Task: estimate the PBE0-D3(BJ) result for gaseous [Sb(OEt)3]2.
Answer: shortest centre–ligand Sb–O bond length 1.947 angstrom, maximum centre–ligand Sb–O bond distance 2.490 angstrom, IAO atomic charge at the Sb center 1.44 e, Bader charge of the central Sb atom 1.95 e and through-space distance between the two central atoms 3.737 angstrom

Q: What does ωB97X-D3(BJ) give for gaseous SbO2(OH)⁺ (doublet, cation of: hydroxodioxoantimony)?
A: The shortest central atom–ligand distance d(Sb–O) is 1.768 angstrom, the longest Sb(center)–O(ligand) distance is 1.915 angstrom, the min ∠O-Sb-O is 98 ° and the maximum O-Sb-O angle is 133 °.

Task: estimate the ωB97X-D3(BJ) result for gaseous Sb(OEt)2⁻ (singlet, anion of: diethoxoantimony).
Answer: shortest central atom–ligand distance d(Sb–O) 2.032 angstrom, longest Sb(center)–O(ligand) distance 2.039 angstrom and ∠O–Sb–O 95 °

Q: What does ωB97X-D3(BJ) give for gaseous Sb(OMe)3⁻ (doublet, anion of: trimethoxoantimony)?
A: The shortest central atom–ligand distance d(Sb–O) is 2.011 angstrom, the longest Sb(center)–O(ligand) distance is 2.142 angstrom, the min ∠O-Sb-O is 84 ° and the maximum O-Sb-O angle is 162 °.

Q: What does ωB97X-D3(BJ) give for gaseous SbO(OH)⁺ (doublet, cation of: hydroxooxoantimony)?
A: The shortest central atom–ligand distance d(Sb–O) is 1.871 angstrom, the longest Sb(center)–O(ligand) distance is 1.920 angstrom and the ∠O–Sb–O is 96 °.